{"compound": "HfTaMnAu9", "space_group": "I4/mmm, tetragonal", "method": "r2SCAN", "spin polarisation near the Fermi level [%]": -11.10, "largest spin moment on one atom [μB]": 4.595, "energy of mixing from Hf2MnAu9 and Ta2MnAu9 in the P4/mmm structure [meV/atom]": -6.216}
{"compound": "TiPtCu4", "space_group": "F-43m, cubic", "system": "substitutional Pd on the Pt site, 25% Pd", "method": "LDA", "density of states within about 0.4 eV of the Fermi level [states/eV per atom]": 0.491}
{"compound": "La3CeCo2Ni2N2", "space_group": "Fmmm, orthorhombic", "method": "PBEsol", "density [g/cm³]": 7.573, "mean distance to the nearest neighbour [Å]": 2.327, "lattice constant a [Å]": 7.039, "lattice constant b [Å]": 9.995, "lattice constant c [Å]": 10.22, "mean distance from La to its 2 nearest neighbours [Å]": 2.559}
{"compound": "Pt5In3", "space_group": "Pbam, orthorhombic", "method": "PET-OMat-S (machine-learned potential)", "energy of formation [eV/atom]": -0.4}
{"compound": "elemental iron (11-20) surface", "space_group": "P6/mmm, hexagonal", "system": "7.6 Å film", "measured": "Fe (α (bcc), Im-3m): mean surface energy = 2.2 J/m²", "method": "SevenNet-l3i5 (machine-learned potential)", "surface energy [J/m2]": 1.5}
{"compound": "HfNbTi2C4", "space_group": "P-1", "method": "HSE06", "calculated band gap [eV]": 0.0}
{"compound": "Heusler VNi2Al", "system": "substitutional Zn on the Al site, 1 in 8", "method": "GAM", "density of states within about 0.4 eV of the Fermi level [states/eV per atom]": 1.150}
{"compound": "Ta4W8PS19Se4", "space_group": "P1", "method": "LDA", "density of states within about 0.4 eV of the Fermi level [states/eV per atom]": 0.413}